{"formula": "Cu₂ZnSiSe₃S", "sg": "Cm, #8", "xc": "r2SCAN meta-GGA", "density [g/cm³]": 5.02, "energy above competing phases [meV/atom]": 10, "cohesive energy [eV/atom]": 3.59}
{"formula": "Ba₂NiGa", "sg": "R3m, #160", "xc": "r²SCAN+rVV10", "density [g/cm³]": 4.77, "energy above competing phases [meV/atom]": 44, "cohesive energy [eV/atom]": 3.34, "states at Fermi level [per eV per atom]": 0.86}
{"formula": "strontium pyrotantalate", "sg": "C2/m, #12", "xc": "r2SCAN meta-GGA", "density [g/cm³]": 5.50, "energy above competing phases [meV/atom]": 109, "cohesive energy [eV/atom]": 6.80}
{"formula": "rhombohedral Sb2Se3", "sg": "R-3m", "measured": "Sb2Se3 (Pnma): density = 5.81 g/cm³ (300 K)", "xc": "r²SCAN+D4", "density [g/cm³]": 5.83, "energy above competing phases [meV/atom]": 19}
{"formula": "Ca₄HfO₆", "sg": "R-3c, #167", "xc": "r2SCAN meta-GGA", "density [g/cm³]": 4.82, "energy above competing phases [meV/atom]": 130, "cohesive energy [eV/atom]": 6.17}
{"formula": "RbBSe3", "sg": "P21/c", "xc": "r2SCAN meta-GGA", "density [g/cm³]": 3.99, "energy above competing phases [meV/atom]": -1, "cohesive energy [eV/atom]": 3.57}
{"formula": "Pt₃SnBi₂", "sg": "Cmcm, #63", "xc": "r2SCAN meta-GGA", "density [g/cm³]": 14.02, "energy above competing phases [meV/atom]": 16, "cohesive energy [eV/atom]": 4.52, "states at Fermi level [per eV per atom]": 0.42}
{"formula": "aluminium monoxycarbide", "sg": "R-3m, #166", "measured": "Al2CO (wurtzite type, P63mc): density = 3.09 g/cm³ (X-ray density, x-ray diffraction)", "xc": "r2SCAN meta-GGA", "density [g/cm³]": 3.44, "energy above competing phases [meV/atom]": 85, "cohesive energy [eV/atom]": 5.83}
{"formula": "Sc7Rh2Se2", "sg": "Imm2", "xc": "r2SCAN meta-GGA", "density [g/cm³]": 5.06, "energy above competing phases [meV/atom]": -14, "cohesive energy [eV/atom]": 5.10, "states at Fermi level [per eV per atom]": 0.66}
{"formula": "Ca2Pd2Pb", "sg": "Immm", "xc": "r2SCAN meta-GGA", "density [g/cm³]": 7.08, "cohesive energy [eV/atom]": 3.75, "states at Fermi level [per eV per atom]": 0.455}
{"formula": "AgS", "sg": "C2/m, #12", "xc": "r²SCAN+rVV10", "density [g/cm³]": 5.60, "energy above competing phases [meV/atom]": 154, "cohesive energy [eV/atom]": 3.06, "states at Fermi level [per eV per atom]": 0.17}
{"formula": "Sc₅SiSe₄", "sg": "I4/m, #87", "xc": "DFT (PBEsol)", "density [g/cm³]": 4.79, "energy above competing phases [meV/atom]": 14, "states at Fermi level [per eV per atom]": 0.46}
{"formula": "Mn₃Co₃Ga₂", "sg": "P-4m2, #115", "xc": "r2SCAN meta-GGA", "density [g/cm³]": 8.24, "energy above competing phases [meV/atom]": 8, "cohesive energy [eV/atom]": 3.94, "states at Fermi level [per eV per atom]": 0.29}
{"formula": "ThHf₂Fe₉", "sg": "R-3m, #166", "xc": "r2SCAN meta-GGA", "density [g/cm³]": 10.23, "energy above competing phases [meV/atom]": 5, "cohesive energy [eV/atom]": 5.18, "states at Fermi level [per eV per atom]": 0.55}
{"formula": "CdBiSb", "sg": "P1, #1", "xc": "r²SCAN+rVV10", "density [g/cm³]": 8.46, "energy above competing phases [meV/atom]": 116, "cohesive energy [eV/atom]": 2.14, "states at Fermi level [per eV per atom]": 0.38}
{"formula": "Sr2Pd4In3", "sg": "Cmce", "xc": "r2SCAN meta-GGA", "density [g/cm³]": 7.97, "energy above competing phases [meV/atom]": 30, "cohesive energy [eV/atom]": 3.71, "states at Fermi level [per eV per atom]": 0.43}
{"formula": "SrMg₂N₂", "sg": "P-3m1, #164", "xc": "r2SCAN meta-GGA", "density [g/cm³]": 3.80, "energy above competing phases [meV/atom]": -30, "cohesive energy [eV/atom]": 3.83}
{"formula": "Sr2Ca(BO3)2", "sg": "C2/m", "xc": "r2SCAN meta-GGA", "density [g/cm³]": 4.01, "energy above competing phases [meV/atom]": 4, "cohesive energy [eV/atom]": 6.30}
{"formula": "PtVO₃", "sg": "P-1, #2", "xc": "r²SCAN+U", "density [g/cm³]": 8.34, "energy above competing phases [meV/atom]": 180}
{"formula": "AsTe₂", "sg": "C2/m, #12", "xc": "rev-vdW-DF2", "density [g/cm³]": 6.31, "energy above competing phases [meV/atom]": 48, "states at Fermi level [per eV per atom]": 0.45}
{"formula": "Ca4PtO6", "sg": "R-3c", "xc": "r2SCAN meta-GGA", "density [g/cm³]": 5.34, "energy above competing phases [meV/atom]": 5, "cohesive energy [eV/atom]": 5.40}
{"formula": "Cu₆Mn₉O₂₀", "sg": "C2/m, #12", "xc": "r²SCAN+U", "density [g/cm³]": 5.45, "energy above competing phases [meV/atom]": 22}
{"formula": "PbIn₂Te₂Se₂", "sg": "Cccm, #66", "xc": "r²SCAN+rVV10", "density [g/cm³]": 6.40, "energy above competing phases [meV/atom]": 28, "cohesive energy [eV/atom]": 3.22}
{"formula": "CaLaFeMoO6", "sg": "P21", "xc": "r²SCAN+U", "density [g/cm³]": 5.81, "energy above competing phases [meV/atom]": 16}
{"formula": "PtZnGe", "sg": "Pnma, #62", "xc": "r2SCAN meta-GGA", "density [g/cm³]": 11.35, "energy above competing phases [meV/atom]": 129, "cohesive energy [eV/atom]": 3.98, "states at Fermi level [per eV per atom]": 0.34}
{"formula": "CCTO (CCTO)", "xc": "r2SCAN meta-GGA", "density [g/cm³]": 5.06, "energy above competing phases [meV/atom]": 11, "cohesive energy [eV/atom]": 5.91}
{"formula": "Ti₃Co₃Ga", "sg": "Cmcm, #63", "xc": "r2SCAN meta-GGA", "density [g/cm³]": 6.84, "energy above competing phases [meV/atom]": 185, "cohesive energy [eV/atom]": 4.72, "states at Fermi level [per eV per atom]": 0.60}
{"formula": "Zr4CoAg", "sg": "P4/mmm", "xc": "r2SCAN meta-GGA", "density [g/cm³]": 7.36, "energy above competing phases [meV/atom]": 4, "cohesive energy [eV/atom]": 5.21, "states at Fermi level [per eV per atom]": 0.50}
{"formula": "CaFe₃Si₄O₁₂", "sg": "C2, #5", "xc": "r²SCAN+U", "density [g/cm³]": 3.80, "energy above competing phases [meV/atom]": 7}
{"formula": "Sr3Sc4O9", "sg": "R32", "xc": "r2SCAN meta-GGA", "density [g/cm³]": 4.45, "energy above competing phases [meV/atom]": 40, "cohesive energy [eV/atom]": 6.46}
{"formula": "Cu2InAlS4", "sg": "I-4", "xc": "r²SCAN+rVV10", "density [g/cm³]": 4.23, "energy above competing phases [meV/atom]": 5, "cohesive energy [eV/atom]": 4.16}
{"formula": "Y₃Mg₂Os", "sg": "Cmmm, #65", "xc": "r2SCAN meta-GGA", "density [g/cm³]": 5.63, "energy above competing phases [meV/atom]": -2, "cohesive energy [eV/atom]": 4.17, "states at Fermi level [per eV per atom]": 0.43}